Calculations on RbSbS$_{2}$(010) surface in No. 2 (9.2 Å thick film) with vdW-DF-cx yield an ionization energy of 4.6 eV. With optB88-vdW, we obtain for a 2D sheet of AlMnTe$_{4}$ in No. 10 (1L) a spin polarization near E$_{F}$ of 16.15 % and a highest spin moment of any atom of 2.990 μB.